Crystal; Space group; System; Method; Average nearest-neighbor outward relaxation at the defect site [Å]; max. displacement of host atoms [Å]
HfTaC2; R-3m; neutral Ta vacancy, 28-atom cell; GGA-PBEsol; 0.093; 0.101
ZnCd2S2Se; #119; neutral vacancy on the selenium sublattice, 30-atom cell; r²SCAN; -0.503; 0.510
ordered Hf0.2Ti0.8N; #12; neutral vacancy on the nitrogen sublattice (next to 1 Hf and 5 Ti), 30-atom cell; GGA-PBEsol; 0.071; 0.086
Ni4As3Se5; #146; neutral antisite arsenic on the selenium sublattice (site 3 of 3), 24-atom cell; GGA-PBEsol; -0.014; 0.024
VTiBe4; #216; neutral vacancy on the titanium sublattice, 24-atom cell; GGA-PBEsol; -0.009; 0.161
Ga2In4P3As3; #1; neutral vacancy on the indium sublattice (site 4 of 4), 24-atom cell; GGA-PBE; -0.229; 0.548
ordered W0.5Mo0.5N; #25; neutral antisite molybdenum on the tungsten sublattice, 32-atom cell; GGA-PBE; 0.035; 0.051
ordered In0.5Al0.5N; #156; neutral vacancy on the aluminum sublattice, 36-atom cell; GGA-PBEsol; 0.356; 0.398
Mg2SrSb2; #164; neutral vacancy on the strontium sublattice, 30-atom cell; GGA-PBE; -0.006; 0.077
arsenic(III) selenide; #12; neutral vacancy on the selenium sublattice (site 3 of 3), 30-atom cell; PBE+D3(BJ); -0.110; 0.357
caesium aluminate; #227; neutral vacancy on the aluminum sublattice, 32-atom cell; GGA-PBE; 0.248; 0.815
Pb2ZrTiO6; P4mm; neutral O vacancy (next to 1 Ti), 30-atom cell; LDA; 0.179; 0.179